{"formula": "gaseous NH2I⁻", "case": "doublet, in loosely held pieces, anion of: iodoamine", "xc": "ωB97X-D3(BJ)", "shortest N–H distance [Å]": 1.032, "N-I internuclear distance [Å]": 3.749}